First-principles data

DFT (r2SCAN) run on amorphous GaZnO_x (Ga/Zn = 5/1), O atom (bonded to 3 Ga at 1.84 to 2.10 Å), defect-free quenched configuration #7 (remark: such values missed their lab check; a learned potential made the glass) finished: ¹⁷O quadrupolar coupling constant C_Q = 6.56 MHz, quadrupole asymmetry parameter η = 0.31
r2SCAN on r2SCAN+rVV10 geometries run on Sc2O3 glass, one triplet O2 molecule, at the limiting aperture of a single model cell, centered 1.96 Å from the closest atom of the undeformed glass, with a nearest contact of 2.02 Å from diffusant O to network O (remark: not checked against measurements; a learned potential made the glass; bonds of the glass change; the search can miss sites where the gas takes an electron or reacts; for the intact gas, which may also react with the glass; the gas is partly an ion, which semilocal DFT favours; some of the gas's spin passes to the glass; a lower path may be missing) finished: activation energy for permeation, from the gas phase to the top of the easiest path through the glass = 4.47 eV, E_a for diffusion (highest transition state on the easiest route through the glass vs. the most stable site) = 2.80 eV
r2SCAN+rVV10//rev-vdW-DF2 run on reaction SiH3CH3* → CH3* + SiH3* on Co/Si-terminated CoSi(100) precovered with 6.8 CH3 per nm², simulation cell of 1.17 nm² in the surface plane (remark: the same calculation in rev-vdW-DF2 missed its lab check on clean surfaces' barriers; the layer rearranges into a higher form than its reference, and a lower one may exist; the slab's lower magnetic state isn't used) finished: E_TS − E_IS, with the adsorbed reactant as initial state = 1.51 eV, reverse activation barrier from the separately adsorbed products = 0.91 eV, transition-state energy referenced to the vapour-phase reactant = 0.93 eV
LAK on r2SCAN geometries run on amorphous In-Ga-Zn oxide (In:Ga:Zn = 5:1:6), O atom (bonded to 1 In and 2 Zn; to 1 In and 3 Zn without the defect; 2.52 Å from the defect) at an O vacancy (charge +2; the missing O was bonded to 2 In and 1 Ga; nearest metals Ga at 1.8 Å, In at 2.4 Å, In at 2.6 Å, Zn at 3.2 Å and In at 3.5 Å) (remark: such values missed their lab check; a learned potential made the glass; the sign means little, as η is near 1) finished: ¹⁷O quadrupolar coupling constant C_Q = 4.56 MHz
hybrid DFT (HSE06) run on Ga dangling bond with three N back-bonds plus an added S atom near the interface between SiO2 and the polar faces of GaN, Ga-face GaN(0001)/SiO2, interface no. 1, 0.7 Å on the GaN side (remark: one site in one model; the passivant also bonds to other atoms) finished: total spin magnetization in charge state -1 = 0.00 Bohr magnetons, d_min of the S atom (bond to Ga, q = -1) = 2.311 angstrom, intrinsic atomic orbital (IAO) partial charge of S in charge state -1 = -0.21 e
HSE06 ΔSCF run on amorphous HfO2 on an amorphous In3GaZn2O8 substrate, Zn atom (bonded to 3 O at 1.90 to 2.04 Å and 1 N at 2.01 Å; bonded to the added N; 1.3 Å into the amorphous In3GaZn2O8 from the interface) at an O vacancy with added NH (charge +2; 0.4 Å into the amorphous In3GaZn2O8 from the interface) in a stack (remark: atoms' shifts narrowly missed their lab check; one small model of the interface; includes a wider rearrangement of the stack; the passivant doesn't stay bonded at the defect; a lower structure may be missing) finished: ΔBE(Zn 2p) vs. the interior mean of defect-free amorphous In3GaZn2O8 = 0.02 eV
DLPNO-CCSD(T)/CBS//B3LYP-D4 plus ωB97M-V/SMD solvation run on the aqueous oxidation of the Si-H bond of Si(SiH3)3-H (a cluster model of silicon) by H2O2, no further explicit waters, etchant at 1 mol/L, one-step oxidation (remark: this method missed its lab check) finished: Gibbs energy change ΔG for forming the prereaction complex from the separated reactants at 25 °C = 25.7 kJ/mol, relative Gibbs energy of the post-reaction complex (25 °C, separated reactants as zero) = -395.2 kJ/mol
DFT (r2SCAN) run on HfZrO4 in Pc, C on O's site next to Ti on Hf's site, polar orthorhombic phase, Hf and Zr in alternate (001) planes, charge +2, on the O site with 2 Hf at 2.04 to 2.13 Å and 1 Zr at 2.17 Å finished: Bader charge on a single O atom at 1.6 Å from the defect centre = -1.20 e, Bader charge on a single O atom at 1.8 Å from the defect centre = -1.22 e, Bader charge on a single O atom at 2.2 Å from the defect centre = -1.32 e, Bader charge on a single O atom at 2.5 Å from the defect centre = -1.32 e, Bader charge on a single Hf atom at 2.8 Å from the defect centre = 2.58 e, Bader charge on a single Zr atom at 3.0 Å from the defect centre = 2.64 e
r2SCAN+rVV10 run on α-cristobalite SiO2(101) surface with 4.9 single silanol groups per nm², band of the Si-O stretch of OH bonded to Si (mixed with the motion of the slab's own bonds; the higher in wavenumber of 2 such; 2 modes per cell) at the reacting site before the step O-HfCl3* + N2H4 → O-HfCl2(NHNH2)* + HCl (earlier: HfCl4 binds at O-H and loses Cl as HCl), lateral cell size 1.6 nm² (remark: such values missed their lab check in r2SCAN+rVV10) finished: intensity-weighted harmonic frequency ΣI_iω_i/ΣI_i = 983 cm⁻¹, harmonic frequency with H replaced by D = 959 cm⁻¹
PBEsol on HSE06 geometries run on beta-Ga2O3 in C2/m, Zn incorporated on the Ga sublattice next to Ge incorporated on the Ga sublattice, charge +1, spin 1/2, on the Ga site with 4 O at a mean 1.84 Å and the Ga site with 4 O at a mean 1.84 Å, about C1 symmetry, nucleus: Zn with 4 O at 1.87 to 2.01 Å, part of the defect, 2.01 Å from the atom with the most spin finished: ⁶⁷Zn quadrupolar coupling constant C_Q = -22.5 MHz, atomic spin population (Voronoi partitioning) = 0.016 electrons
TASK run on interstitial H near the interface of pseudomorphic Al0.5Ga0.5N on GaN(0001), 5.1 Å into the GaN from interface 2, the N face, (000-1), of GaN against Al0.5Ga0.5N, bonded to 1 N at charge +1, bonded to 3 Ga at charge -1 (remark: one site in one model; one charge is only metastable; its depth differs with its charge; the same calculation in HSE06 missed its lab check) finished: +1/0 trap level above the GaN valence band edge = 3.47 eV
r2SCAN+rVV10 run on hydroxylated monoclinic-phase ZrO2(-111) at 4.5 bridging OH per nm², reaction O-H* + Zr(NEt2)4 → O-Zr(NEt2)3* + HNEt2 (first ligand exchange), periodic cell with a 1.33 nm² cross section finished: top of the slab's occupied states referenced to vacuum after the step once any gaseous product has left = -4.73 eV, E_LUMO − E_vac of the slab after reaction, with any gaseous byproduct removed = -1.76 eV, difference in surface-normal dipole per cell, reacted surface without any gaseous product minus the step's starting surface (positive towards the vacuum) = 0.28 e Å
PBEsol (partly with r2SCAN force constants) + T-matrix and Boltzmann transport run on 4H-SiC, La incorporated on the C sublattice, 4H polytype, hexagonal C site, charge state +3, La relaxed off-center, free-carrier scattering neglected, defect concentration 1×10²⁰ cm⁻³ (remark: the same calculation in r2SCAN missed its lab check on dopants that give free carriers; the defect's scattering is probably a little low; from a small supercell, whose images affect the defect strongly) finished: average phonon-defect scattering rate at 2 THz due to force-constant changes only = 1.2 ns⁻¹, average phonon-defect scattering rate at 3 THz due to force-constant changes only = 9.4 ns⁻¹, average phonon-defect scattering rate at 4 THz due to force-constant changes only = 97 ns⁻¹, average phonon-defect scattering rate at 6 THz due to force-constant changes only = 160 ns⁻¹, average phonon-defect scattering rate at 8 THz due to force-constant changes only = 210 ns⁻¹, average phonon-defect scattering rate at 12 THz due to force-constant changes only = 200 ns⁻¹
r2SCAN on r2SCAN+rVV10 geometries run on (110) surface of tungsten with a 2×1 superstructure of oxygen in threefold hollows at half-monolayer coverage, surface W atom (bonded to 2 O and 10 W, and to S of the adsorbate; 1.1 Å below the adsorbate-free surface's top heavy atom) beside reacted EtSH (split into C2H5S (on W) and H (on W)), surface concentration Γ = 0.88 nm⁻² (remark: other products may be lower) finished: W Bader charge (ground state) = 0.77 e, Bader charge of W with the core hole (hole charge included) = 0.22 e
r2SCAN+rVV10 run on shorted metal-ferroelectric-metal structure of Pca2_1 ZrO2(001) with Ti-terminated TiN(111) as top and bottom electrodes, 8 cation planes thick, rock-salt TiN strained to fit the film, abrupt single-domain model, polarization counted from cubic fluorite, with 1 O removed for each outermost cation at its top interface, polarized toward the top interface (remark: the same calculation in HSE06 missed its lab check; a band edge is near the Fermi level in r2SCAN+rVV10, so carriers may spill into the film; electrons in the film probably pin an interface's barrier; the film became distorted at an interface) finished: n-type SBH (polarization away from the interface) = 0.86 eV, conduction-band offset from the electrode Fermi level (P toward the interface) = 0.14 eV, hole Schottky barrier height with polarization pointing away from the interface = 3.56 eV, hole barrier height for polarization directed toward the interface = 4.28 eV
r2SCAN+rVV10 run on vacancy-compensated Ho-doped ZrO2 (monoclinic, P21/c) with 6.25% Ho on cation sites and 1.56% vacancies on O sites, fully relaxed, single Zr30Ho2O63 SQS finished: Bader charge of Ho (average) = 2.20 e, Bader charge of Zr (average) = 2.68 e, Bader charge of O (average) = -1.35 e
DFT-PBEsol run on NiAl in Pm-3m, Cu randomly substituted for Ni, concentration 50% on the nickel sublattice, 25.0 per 100 sites overall finished: g(E_F), electronic density of states per atom at the Fermi level = 0.22 states/(eV atom)
r2SCAN with a full core hole run on amorphous 1:4:1 indium-gallium-zinc oxide, O atom (neighbours Ga at 1.97 Å (which has 5 O), Ga at 1.99 Å (6 O), In at 2.16 Å (6 O), In at 2.17 Å (6 O)), quenched, defect-free, sample ID 4, 1 eV broadening applied, energy calibrant: measured ZnO peak (remark: not checked against measurements; a learned potential made the glass) finished: peak absorption cross section at the oxygen K edge (1st peak out of 3) = 0.93 Mb, maximum cross-section σ_max of O K-edge absorption peak 2 of 3 = 0.80 Mb, O K-edge XANES intensity at the top of peak 3 of 3 (as a cross section) = 0.43 Mb
DFT (r2SCAN) run on NiSi in Pnma, (1 0 0) facet, MnP-type structure, axes b < a < c, 15.3 Å slab, with a stepped cut in a cell of 6.49 × 6.49 Å at 118°, on one of the slab's two faces, for the Si atom 0.13 Å below the outermost atom (remark: may depend on the slab's thickness) finished: Bader charge = 0.36 e, minimum Si-Ni distance = 2.305 angstrom
DFT (r2SCAN) run on near-interface Ge vacancy in SiO2/Si0.75Ge0.25(110) (Si0.75Ge0.25 pseudomorphic to Si), at a depth of 4.8 Å in the Si0.75Ge0.25 from interface 1, with 1 Ge + 3 Si as nearest neighbors (remark: one site in one model; a nearby site is lower; a lower state of another sort isn't counted; the carrier is trapped on other atoms nearby; the same calculation in HSE06 missed its lab check) finished: defect effective U parameter centered on charge state 0 = 0.64 eV, defect effective U parameter centered on charge state -1 = 0.15 eV
r2SCAN molecular dynamics run on (100)-oriented Si slab with a 2×1 reconstruction and every dimer atom singly terminated by F, one impact of a neutral 25 eV F atom, θ_i = 0°, b = 1.31 Å from Si at −2.5 Å and 0.63 Å from Si at −3.9 Å relative to the top, T_slab = 0 K (remark: the slab is thin for this impact; one trajectory, not a mean) finished: F projectile depth at deepest penetration (from the topmost host atom, positive downward) = 3.64 angstrom
HSE06 on r2SCAN geometries run on amorphous In-Ga-Zn oxide (In:Ga:Zn = 3:1:1), In atom (bonded to 6 O; 3.97 Å from the defect) at an O vacancy (charge 0; the missing O was bonded to 4 In; nearest metals In at 1.9 Å, In at 2.3 Å, In at 2.6 Å, In at 2.6 Å and In at 2.8 Å) (remark: such values missed their lab check, which had only other elements; a learned potential made the glass; it may ionize in a larger cell) finished: indium-115 quadrupolar coupling C_Q = -187 MHz
PBEsol ΔSCF on r2SCAN+rVV10 geometries run on bare monoclinic HfO2(-111), N atom (bonded to 2 C and Zr, and to Hf of the surface; one of 2 alike) of intact adsorbed Zr(NMe2)4, coverage 0.76 per nm² (remark: not checked against measurements) finished: N 1s XPS chemical shift referenced to nitrogen bonded to 2 C and Zr in gaseous tetrakis(dimethylamido)zirconium(IV) = -0.03 eV
ωB97M-V//ωB97X-D3(BJ) run on gas-phase dissociative ionization e⁻ + SeH(OSiMe3) → Se(OSiMe3)⁺ + H + 2 e⁻ (remark: not checked against measurements) finished: thermochemical onset at 0 K = 10.99 eV